First-principles data

Task: estimate the r2SCAN result for Ge migration along the fcc Rh Σ11 (113)[1-10] symmetric tilt GB (remark: this method missed its lab check).
Answer: excess energy of Ge on a substitutional site over the most favorable Ge configuration there 0.00 eV, E(Ge_Rh + V_Rh pair) − E(most stable Ge state there) 1.32 eV and excess energy of interstitial or interstitialcy Ge over the most favorable Ge state there 2.13 eV